{"compound": "VSiTe", "space_group": "P4/nmm, tetragonal", "system": "two-dimensional (2D) nanosheet, 2-layer slab", "method": "rVV10", "vacuum work function [eV]": 4.63}